Simulation summary

C on N's site beside a vacancy of N in free-standing monolayer h-BN by hybrid DFT (HSE06) -> equilibrium charge state at midgap 0.00 e, largest stable q (signed) 1 e, lower limit of the stable charge-state range -1 e
substitutional Al on the Ge site in a freestanding puckered GeSe monolayer by r2SCAN+rVV10 -> equilibrium charge state at midgap 0.00 e
isolated Pd adatom on an unsupported 1T-ZrS2 monolayer by r2SCAN+rVV10 -> equilibrium charge state at midgap 0.00 e
an adatom of Au on free-standing monolayer BiOCl by rev-vdW-DF2 -> equilibrium charge state at midgap 1 e